formula; theory; remark; static relative permittivity
amorphous Ge-Se-Te-Si (30 at.% Se, 20 at.% Te and 17 at.% Si, balance Ge); r2SCAN; a learned potential made the glass; 14.9
amorphous Te-Ge-Si-Se (29 at.% Ge, 21 at.% Si and 8 at.% Se, balance Te); r2SCAN; a learned potential made the glass; 16.2
amorphous zinc germanium tungsten oxide (Ge/(Zn+Ge+W) = 0.21, W/(Zn+Ge+W) = 0.2); r2SCAN; a learned potential made the glass; 12.4
amorphous Se-Ge (37 at.% Ge, balance Se); r2SCAN; a learned potential made the glass; 11.0
amorphous SiAlON (23.7 at.% Si, 13.3 at.% Al, 54.2 at.% O and 8.8 at.% N); r2SCAN; a learned potential made the glass; 5.77
amorphous zinc tungsten silicon germanium oxide (W/(Zn+W+Si+Ge) = 0.2, Si/(Zn+W+Si+Ge) = 0.18, Ge/(Zn+W+Si+Ge) = 0.12); r2SCAN; a learned potential made the glass; 10.0
amorphous silicon boron oxide (B/(Si+B) = 0.34); r2SCAN; a learned potential made the glass; 3.50
amorphous S-P-Se (15 at.% P and 13 at.% Se, balance S); r2SCAN; a learned potential made the glass; 6.33